DFT results

- Gd2W4O15 (P21/c): r²SCAN √⟨u_a²⟩ of O at 298 K 0.117 Å, rms displacement of O along the b axis at 298 K 0.130 Å, r.m.s. amplitude of thermal vibration of O along the c-axis at T = 298 K 0.131 Å
- Cd5Te4Se (P3m1), electrons: HSE06 with spin–orbit coupling thermopower at 600 K for a doping level of 1e+18 cm⁻³ -322 μV/K, thermopower at 600 K for a doping level of 1e+19 cm⁻³ -140 μV/K, thermopower at 600 K for a doping level of 1e+20 cm⁻³ -37 μV/K
- Ca4Ta6O19 (I23): r²SCAN formation energy per atom -3.19 eV atom⁻¹
- calcite-type ScBO3: r²SCAN specific heat (300 K) 0.760 J g⁻¹ K⁻¹